At the WC level, GeC (germanium carbide) [P6_3/mmc] shows a calculated bandgap of 0.00 eV.
According to HSE06@PBE, AgAsF4 [Cmmm] has a calculated minimum vertical band gap of 3.899 eV.